First-principles data

crystal  space group  system  theory  remark  result
Ta6Ru7  R-3m  neutral Ta vacancy (16-fold site), 52-atom cell, Ta-rich  r²SCAN+SOC  doubtful: it includes the strain energy of another functional's geometry  formation energy 2.6 eV
hexagonal Br1 H1 O1 Sr1  P6_3mc, #186  (11-20)-oriented surface, 10.4 Å film  HSE06  -  surface energy 0.4 J/m2
rhombohedral Al1 P1 Se3  R3, #146  -  HSE06+D3(BJ)  -  mean electron effective mass 0.30 m_e
GaVO4  Cmcm  (110) surface, 9.2 Å film  r²SCAN+rVV10  -  ionization energy 4.3 eV
cubic ordered Mg2Si0.25Ge0.75  Pm-3m, #221  -  PBEsol  -  bulk modulus 54 GPa
monoclinic ordered In0.25Ga0.75Te0.25Se0.75  Cm, #8  2D sheet, 2 layers  rVV10  doubtful  ionization energy 5.5 eV
cubic Cl6 Cs2 Na1 Ti1  Fm-3m, #225  -  PBEsol+DMFT  -  largest lasting moment of a d shell in the paramagnet 0.995 μB; largest instantaneous moment of a d shell 1.377 μB
monoclinic C1 O8 Si3  C2, #5  -  mBJ  doubtful  hole mass (harmonic mean over directions) 7.418 m_e
LaGa2Ge2  P-3m1  -  PBEsol  -  density of states within about 0.4 eV of the Fermi level 0.354 states/eV per atom
tetragonal Co3 Mn1  I4/mmm, #139  (1 0 0)-oriented surface, 6.9 Å film  HSE06  -  computed band gap 0.0 eV
tetragonal Ga2 La1 Sc1  P4/mmm, #123  neutral Sc vacancy, 32-atom cell  r2SCAN  -  mean outward shift of the defect site's first shell of neighbours -0.249 Å; largest shift of a host atom 0.255 Å
monoclinic Fe1 Sc6 Zn5  C2/m, #12  Lu-for-Sc substitution (next to 1 Fe, 6 Sc and 7 Zn), 1 in 12  r2SCAN  -  lattice constant a 8.140 Å; lattice constant b 13.91 Å; lattice constant c 4.650 Å; mean distance from the doped site to its 14 nearest neighbours 3.089 Å; change in volume per atom 1.029 %